DFT results

Crystal; Symmetry; Case; Method; Remark; Result; experiment
Pd-Ni-Au compound PdNiAu₆; I4/mmm; (100)-oriented surface, 4.0 Å slab; HSE; -; "density of states within about 0.2 eV of the Fermi energy 0.253 states/eV per atom; maximum site-projected spin moment 1.024 μB"; -
Y3CuAl5; -; (10-10) film, about 12 Å thick (on the ordered crystal's own axes), with Lu for the outermost Y; GGA-PBEsol; -; work function φ 3.6 eV; -
Ga2 S1 Se2; I4₁md; Ga-site Si, substituted fraction x = 1/12; HSE; -; "calculated largest eigenvalue gap in the neighborhood of the Fermi level 1.928 eV; calculated gap between the highest occupied and lowest unoccupied levels 0.000 eV"; -
indium aluminum antimonide In₃AlSb₄; Cm; Sb-site P (site 6 of 8), substituted fraction x = 1/16; r²SCAN; -; substitutional energy 0.0 eV; -
Y-Ru-Ir compound Y₄RuIr; C2/c; Y-site Ta (12-fold site), substituted fraction x = 1/16; r2SCAN+SOC; doubtful: it includes the strain energy of another functional's geometry; substitutional energy 1.2 eV; -
strontium arsenide (Sr₃As₂); P3̄m1; -; r²SCAN; doubtful: it relaxed to a cell whose proportions differ from the given one's by over 8%; bulk modulus B 25 GPa; -
barium zirconium titanium oxide Ba₃ZrTi₂O₉; Amm2; neutral native Zr interstitial, periodic cell with 30 atoms; DFT-LDA; doubtful; "total spin magnetic moment of the cell 0.204 μB; maximum site-projected spin moment 0.025 μB"; -
C2 Ca2 Co1 N2; C2/c; Co-site Cu, substituted fraction x = 1/4; GGA-PBEsol; doubtful: it relaxed to a cell whose proportions differ from the given one's by over 8%; substitutional energy 1.8 eV; -
RhPt4; R-3m; Pd substituting for Pt (next to 12 Pt), 1 in 28; r²SCAN; -; density of states within about 0.4 eV of the Fermi energy 1.497 states/eV per atom; -
V-Pd compound VPd₃; Pm3̄m; -; PBEsol+DMFT; not the ground state; "long-time d-shell moment in the paramagnet (maximum over sites) 1.731 μB; max. instantaneous d moment 2.443 μB"; -
Ni-Cu-Al compound Ni₂CuAl₂; R3m; neutral missing Cu atom, periodic cell with 35 atoms; r2SCAN+rVV10; -; density of states within about 0.4 eV of the Fermi energy 0.548 states/eV per atom; -
Ti-Ni compound TiNi₈; I4/mmm; (110)-oriented surface, 15.8 Å slab; GGA-PBEsol; -; "density of states within about 0.2 eV of the Fermi energy 1.300 states/eV per atom; spin polarization ratio near the Fermi energy -46.22 %; maximum site-projected spin moment 0.377 μB"; -
Nb2WMoS8; Pm; Sb substituting for Nb (site 1 of 2), 1 in 4; GFN1-xTB (tight binding); doubtful: it relaxed to a cell whose proportions differ from the given one's by over 8%; density of states within about 0.4 eV of the Fermi energy 0.584 states/eV per atom; -
VCrFeSi; F-43m; neutral Si-on-Cr antisite, 32-atom cell, from the pure elements; r²SCAN; doubtful; E_form 1.2 eV; -
zincblende SiGe; -; Si-site Ru, substituted fraction x = 1/16; GGA-PBEsol; -; "calculated largest eigenvalue gap in the neighborhood of the Fermi level 0.455 eV; calculated gap between the highest occupied and lowest unoccupied levels 0.455 eV"; Si0.5Ge0.5 (alloy, amorphous): optical gap 1.43 eV (film, hydrogenated a-Si,Ge:H, about 50 at.% Ge, magnetron sputtered, Tauc plot)
scandium gallium nitride Sc₄GaN₅; I4/mmm; Sc-site In (site 2 of 2), substituted fraction x = 1/20; PET-OMat-S (machine-learned potential); -; substitutional energy 4.7 eV; -
magnesium cadmium telluride MgCdTe₂; Cm; -; HSE; -; "a 15.28 angstrom; lattice constant b 4.612 angstrom; lattice parameter c 7.963 angstrom; density 4.712 g cm⁻³; mean nearest-neighbour (NN) spacing 2.808 angstrom; ∠(a, c) of the conventional cell 100.1 °"; -
MoCr2; Fd-3m; neutral Mo-on-Cr antisite, 24-atom cell; r²SCAN; -; density of states within about 0.4 eV of the Fermi energy 1.197 states/eV per atom; -
V-Cu-Ga compound V₂CuGa; P2₁/m; -; r²SCAN; -; "a 3.983 angstrom; lattice constant b 3.161 angstrom; lattice parameter c 8.370 angstrom; density 7.417 g cm⁻³; mean nearest-neighbour (NN) spacing 2.541 angstrom; ∠(a, c) of the conventional cell 92.42 °"; -
Cs1 K2 Na4 Rb1 Se4; I4mm; -; rSCAN; -; calculated band-gap energy 2.5 eV; -
H1 O1 Se1 Y1(010) surface; P2₁/m; 11.8 Å slab; HISS; -; electron affinity (EA) 1.9 eV; -
YCuIn; P-62m; (10-10) surface, 19.3 Å film; HISS; doubtful: it includes the strain energy of another functional's geometry; E_surf 1.5 J/m^2; -
rubidium palladium hydride Rb₂PdH₂; I4/mmm; -; GGA-PBEsol; -; electron effective mass 0.32 m0; -
hafnium tantalum vanadium carbide HfTa₃V₄C₈; Pm; neutral Hf antisite on the Ta site (site 1 of 3), periodic cell with 32 atoms; r²SCAN; -; "average outward movement of the atoms coordinating the defect site 0.038 angstrom; maximum host-atom displacement Δr_max 0.046 angstrom"; -